Q: What does HSE06 give for tetragonal HfO2:Ge (P42/nmc, Ge at 25% of cations) (no applied stress, one SQS realization with cell contents Hf24Ge8O64) (remark: the same calculation in r2SCAN+rVV10 missed its lab check; the tetragonal cell is distorted, and is tetragonal only on average; the cell is held, and may deform if free)?
A: The mean static dielectric constant at fixed strain is 24.9, the lowest principal static dielectric constant at constant strain is 16.3, the intermediate principal low-frequency dielectric constant at constant strain, ionic plus electronic is 25.8 and the largest principal static dielectric constant at fixed strain is 32.5.

Q: What does LDA give for Mg-doped tetragonal (P42/nmc) HfO2 with Mg on 3.12% of cation sites and compensating vacancies on 1.56% of O sites (epitaxial constraint: polar phase (111), biaxial strain -2%, orientation of lowest energy for this phase, 1 SQS, Hf31MgO63) (remark: the same calculation in r2SCAN+rVV10 missed its lab check; the tetragonal cell is distorted, and is tetragonal only on average; linear only in small fields)?
A: The mean static dielectric constant at fixed strain is 28.7, the static κ normal to the film at fixed strain, fourfold axis about 55° off the film normal is 29.8, the lowest principal static dielectric constant at constant strain is 20.5, the intermediate principal low-frequency dielectric constant at constant strain, ionic plus electronic is 32.0 and the largest principal static dielectric constant at fixed strain is 33.6.

Q: What does r2SCAN give for gallium and niobium co-doped tetragonal-phase Hf0.5Zr0.5O2 (P42/nmc), at 12.5% and 12.5% of cation sites, respectively (no applied stress, one SQS realization with cell contents Hf12Zr12Ga4Nb4O64) (remark: the same calculation in r2SCAN+rVV10 missed its lab check; the tetragonal cell is distorted, and is tetragonal only on average)?
A: The mean static dielectric constant at fixed strain is 41.7, the lowest principal static dielectric constant at constant strain is 18.5, the intermediate principal low-frequency dielectric constant at constant strain, ionic plus electronic is 47.6 and the largest principal static dielectric constant at fixed strain is 59.1.

Q: What does PBEsol give for Ruddlesden-Popper Sr3Ti2O7 with 2 Ca for Sr in 2 formula units (lowest arrangement found, stress-free, space group Cc, the ideal Ruddlesden-Popper cell's axes a ≤ b, single domain at 0 K and fixed strain) (remark: the same calculation in r2SCAN+rVV10 missed its lab check; the cell is polar, so this may be a frozen ferroelectric's response)?
A: The mean static relative permittivity is 69.1, the a-axis static dielectric constant is 89.0, the static permittivity ε_b is 89.0 and the c-axis static dielectric constant is 29.2.

Q: What does HSE06 give for monoclinic Hf0.5Zr0.5O2, space group P21/c, with Ge substituted on 6.25% of the cation sublattice (no applied stress, one SQS realization with cell contents Hf15Zr15Ge2O64)?
A: The mean static dielectric constant at fixed strain is 18.5, the lowest principal static dielectric constant at constant strain is 16.1, the intermediate principal low-frequency dielectric constant at constant strain, ionic plus electronic is 18.9 and the largest principal static dielectric constant at fixed strain is 20.6.

Task: estimate the PBEsol result for tetragonal (P42/nmc) HfO2 with La on 6.25% of the cation sites, compensating vacancies on 1.56% of the O sites and uncompensated vacancies on 1.56% of the O sites (stress-free, one quasi-random Hf30La2O62 cell) (remark: the same calculation in r2SCAN+rVV10 missed its lab check; the tetragonal cell is distorted, and is tetragonal only on average).
Answer: mean static dielectric constant at fixed strain 35.0, lowest principal static dielectric constant at constant strain 24.7, intermediate principal low-frequency dielectric constant at constant strain, ionic plus electronic 32.9 and largest principal static dielectric constant at fixed strain 47.4

Q: What does r2SCAN give for HfO2:La (6.25 cat%) in the monoclinic P21/c phase with compensating V_O on 1.56% of sites (no applied stress, one SQS realization with cell contents Hf30La2O63)?
A: The mean static dielectric constant at fixed strain is 18.5, the lowest principal static dielectric constant at constant strain is 15.6, the intermediate principal low-frequency dielectric constant at constant strain, ionic plus electronic is 19.4 and the largest principal static dielectric constant at fixed strain is 20.7.

Task: estimate the HSE06 result for tetragonal (P42/nmc) Hf0.5Zr0.5O2 with Gd on 3.12% of the cation sites, Sc on 3.12% of the cation sites and compensating vacancies on 1.56% of the O sites (stress-free, one quasi-random Hf15Zr15GdScO63 cell) (remark: the same calculation in r2SCAN+rVV10 missed its lab check; the tetragonal cell is distorted, and is tetragonal only on average; functionals disagree widely).
Answer: mean static dielectric constant at fixed strain 33.8, lowest principal static dielectric constant at constant strain 19.6, intermediate principal low-frequency dielectric constant at constant strain, ionic plus electronic 35.0 and largest principal static dielectric constant at fixed strain 46.7